amorphous InGaZnO4 surface carrying 6.9 × 10¹⁴ OH/cm², band of the symmetric N-C stretch of CH3 bonded to N (one mode per cell) at the reacting site before the step O-H* + O-SiMe2(NMe2)* → (O)2SiMe2* + HNMe2 (earlier: SiMe2(NMe2)2 binds at O-H and loses NMe2 as HNMe2), slab model with a cell area of 1.2 nm² | DFT-PBEsol (remark: one small patch, and a learned potential made the glass) | average length of the bonds undergoing the stretching vibration: 1.465 Å
c-In2O3, Au_In, charge +1, spin 1/2, on the In site with 6 O at a mean 2.18 Å, about Ci symmetry, nucleus: In with 6 O at 2.12 to 2.28 Å, 3.38 Å from the atom with the most spin, mean of 2 alike | DD-PBE0 on HSE06 geometries (remark: this charge is never the stable one; the isotropic part lacks core polarization) | indium-115 isotropic HFC constant: -52.4 MHz | axial hyperfine parameter b for indium-115 (with A∥ = a + 2b): -0.86 MHz
Ru(0001)-(2×2) with 0.25 ML of O in hcp sites, surface O atom (bonded to 2 Ru, and to C of the adsorbate; 0.4 Å above the adsorbate-free surface's top heavy atom) beside intact adsorbed CpH, adsorption density 0.99 nm⁻² | PBEsol ΔSCF on r2SCAN+rVV10 geometries (remark: its lab check passed, but had no case like this; a bond of the surface opens) | binding energy of the O 1s photoemission line (zero at the Fermi level, calibrated using one measured line): 530.89 eV
α-Al2O3, Ge_Al-La_Al complex, charge +2, spin 1/2, about C1 symmetry, nucleus: Ge with 6 O at 1.87 to 1.94 Å, part of the defect, 5.34 Å from the atom with the most spin | DD-PBE0 on HSE06 geometries | ⁷³Ge NQCC (eQV_zz/h): -5.30 MHz | Voronoi spin population of the atom: 0.000 electrons
monoclinic ZrO2 in P21/c, F on O's site next to Ge on Zr's site, charge 0, spin 1/2, on the O site with 3 Zr at a mean 2.09 Å, about C1 symmetry, nucleus: O with 1 Ge at 1.92 Å and 2 Zr at 2.09 to 2.11 Å, 1.92 Å from the atom with the most spin | hybrid DFT (HSE06) (remark: this charge is never the stable one) | isotropic hyperfine parameter a for ¹⁷O: -37.1 MHz | electron–nuclear dipolar coupling constant T for ¹⁷O (A∥ = A_iso + 2T): -13.1 MHz | nuclear quadrupole coupling constant of ¹⁷O: -3.08 MHz | asymmetry parameter η: 0.53 | Voronoi spin population of the atom: 0.080 electrons | integrated s spin density inside the atomic PAW sphere: 0.005 electrons
gaseous Pt(OH)(hfac), name: (hexafluoroacetylacetonato)(hydroxo)platinum | ωB97M-V//ωB97X-D3(BJ) | contribution of platinum 5d atomic orbitals to the molecular orbital holding the excess electron in the relaxed anion: 49 % | contribution of platinum 6s atomic orbitals to the molecular orbital holding the excess electron in the relaxed anion: 31 % | contribution of oxygen 2p atomic orbitals to the molecular orbital holding the excess electron in the relaxed anion: 15 % | RMS radius of the excess-electron orbital in the relaxed anion: 1.6 Å
wurtzite AlN in P63mc, Sc_Al-v_N complex, charge -1, spin 1, about Cs symmetry, nucleus: Al with 3 N at 1.91 to 1.93 Å, 2.82 Å from the atom with the most spin | DD-PBE0 on HSE06 geometries (remark: the isotropic part lacks core polarization) | isotropic hyperfine parameter a for ²⁷Al: 124 MHz | ²⁷Al dipolar hyperfine coupling b (A∥ = a_iso + 2b): 9.17 MHz
monoclinic HfO2, Al_Hf-Zr_Hf complex, charge -1, atom: Al with 6 O at 1.85 to 2.11 Å, part of the defect | PBEsol ΔSCF on r2SCAN geometries (remark: such values missed their lab check, which had only other elements) | Al 2p core-level binding energy shift relative to substitutional Al on the Hf site in charge state -1: 0.01 eV